Simulation summary

crystal, space group, method, result
cubic MnCoCuZn, "F-43m, No. 216", r²SCAN, lightness (L*) 80; a* coordinate in CIELAB color space -6; CIE b* 15; C* (CIELAB color) 16
orthorhombic CaMg5In2, "Immm, No. 71", r²SCAN, density of states at the Fermi level 0.36 per eV per atom
monoclinic Nb8C3N2, "C2/m, No. 12", r²SCAN, enthalpy of formation -0.8 eV/atom
rhombohedral K3La3HfS8, "R-3m, No. 166", r²SCAN+rVV10, absolute value of the nuclear quadrupole coupling constant of lanthanum 45.9 MHz; highest nuclear quadrupole resonance frequency of lanthanum 9.79 MHz; electric field gradient Vzz at Hf 2.52 ×10²¹ V/m²; electric field gradient asymmetry η at the hafnium nucleus 0.00; absolute value of the nuclear quadrupole coupling constant of hafnium 205 MHz; highest nuclear quadrupole resonance frequency of hafnium 44.0 MHz
monoclinic C16H14K2N6O5, "C2, No. 5", r²SCAN+rVV10, electric field gradient Vzz at K 1.90 ×10²¹ V/m²; electric field gradient asymmetry η at the potassium nucleus 0.84; absolute value of the nuclear quadrupole coupling constant of potassium 2.77 MHz; highest nuclear quadrupole resonance frequency of potassium 1.54 MHz
monoclinic Sr3Ga4Ge2, "C2/m, No. 12", r²SCAN, interband contribution to ε2 at 3 eV 14; interband contribution to ε2 at 5 eV 6.5
cubic ScAgZnGa, "F-43m, No. 216", r²SCAN, lightness (L*) 78; a* coordinate in CIELAB color space 1; CIE b* 10; C* (CIELAB color) 10
monoclinic BaCr(AsO4)2, "C2/m, No. 12", r²SCAN+U, V/N 14 Å^3/atom